DFT results

With transition-state theory on PBE0-D3(BJ), we obtain for the gas-phase reaction TiCl3(NEtMe) → TiCl3(NHMe) + C2H4 (remark: not checked against measurements) a log10 of the HPL rate constant k∞ in s⁻¹ at 200 °C of -18.9, a log10 of the HPL rate constant k∞ in s⁻¹ at 300 °C of -13.2 and a log10 of the HPL rate constant k∞ in s⁻¹ at 400 °C of -9.1. With transition-state theory on PBE0-D3(BJ), we obtain for the gas-phase reaction ZrCp(OiPr)3 → ZrCpH(OiPr)2 + Me2CO (remark: not checked against measurements; the saddle lies below the separated products) a log10 of the HPL rate constant k∞ in s⁻¹ at 200 °C of -9.2, a log10 of the HPL rate constant k∞ in s⁻¹ at 300 °C of -5.4 and a log10 of the HPL rate constant k∞ in s⁻¹ at 400 °C of -2.7.